Simulation summary

PBE0-D3(BJ)//ωB97X-D3(BJ) predicts that the electron-induced loss of a singly charged oxygen cation from gas-phase TaO$_{2}$ leaving neutral TaO and 2 free electrons (remark: not checked against measurements) has a thermodynamic threshold energy at 0 K of 20.63 eV.
B2GP-PLYP-D3(BJ)//ωB97X-D3(BJ) predicts that electron-impact ion-pair formation from gas-phase Lu(OH)$_{3}$ yielding Lu(OH)$_{2}$⁺ and OH⁻ (remark: not checked against measurements) has a thermodynamic threshold energy at 0 K of 9.49 eV.
PBE0-D3(BJ)//ωB97X-D3(BJ) predicts that the gas-phase dissociative ionization e⁻ + Hmmp → mmp + H⁺ + 2 e⁻ (parent molecule: 1-methoxy-2-methyl-2-propanol, mmp: 1-methoxy-2-methyl-2-propoxyl radical) has a thermodynamic threshold energy at 0 K of 17.95 eV.
PBE0-D3(BJ)//ωB97X-D3(BJ) predicts that the gas-phase dissociative ionization e⁻ + BH2(PH3) → BH(PH3)⁺ + H + 2 e⁻ (remark: not checked against measurements) has a thermodynamic threshold energy at 0 K of 11.21 eV.